{"compound": "orthorhombic YTa₂N₄", "space_group": "Cmcm, orthorhombic", "system": "B incorporated on the N sublattice (next to 3 Ta and 2 Y), site fraction 1/24", "method": "MACE-MPA-0 (machine-learned potential)", "ΔE_sub [eV]": 3.93}
{"compound": "cubic Rb₂MnCl₆", "space_group": "Fm-3m, cubic", "system": "I incorporated on the Cl sublattice, site fraction 1/24", "method": "SCAN", "net magnetic moment of the simulation cell (spin only) [Bohr magnetons]": 12, "maximum local spin moment [Bohr magnetons]": 3.110}
{"compound": "CeNiZn", "space_group": "P-62m", "system": "neutral Ni vacancy (9-fold site), 27-atom cell", "method": "r2SCAN meta-GGA", "average outward movement of the atoms coordinating the defect site [angstrom]": 0.028, "largest displacement of a host atom [angstrom]": 0.109}
{"compound": "orthorhombic ordered Mg₀.₂Hg₀.₈S₀.₂Te₀.₈", "space_group": "Imm2, orthorhombic", "system": "(100) slab, film 9.1 angstroms in thickness", "method": "DFT (PBEsol)", "IP [eV]": 5.04}